{"compound": "BiSbS2Te", "system": "free-standing 2D crystal", "method": "WC", "computed band-gap energy [eV]": 1.13}